Calculated properties

When a surface Al atom (bonded to 6 Al, and to F of the adsorbate; 0.4 Å above the adsorbate-free surface's top heavy atom; one of 2 alike) beside reacted MoF6 (split into F4Mo (on Al) and 2 × F (on Al)) on clean Al(111) (coverage 0.91 per nm²) is calculated with r2SCAN+rVV10 (remark: other products may be lower), the shortest bond length Al-Al is 2.83 Å, the longest bond length Al-Al is 2.92 Å and the bond length Al-F (to the adsorbate) is 1.82 Å.